First-principles data

amorphous InGaZnO4, H atom (neighbours Zn at 1.68 Å (which has 4 O), Zn at 1.79 Å (4 O), In at 2.16 Å (5 O); nearest O at 2.40 and 2.45 Å) at interstitial H (charge -1; as H on metal; nearest metals Zn at 1.7 Å, Zn at 1.8 Å, In at 2.2 Å, Zn at 2.5 Å and In at 3.2 Å)
functional: LAK on r²SCAN geometries
remark: such values missed their lab check, which had only other elements; a learned potential made the glass; usually not the lowest form at this charge
quadrupole coupling C_Q of ²H: 0.030 MHz
field-gradient asymmetry η: 0.89